Calculated properties

C_i at the bcc Mo Σ33 (-2 -13 5)/(-3 -3 2) asymmetric boundary (33.6°), site ranked 72 of 76 from the most stable by a learned potential, 0.72 solute atoms per nm² | RPBE (remark: not checked against measurements) | segregation energy from its most stable site in bulk Mo (negative if bound): 0.02 eV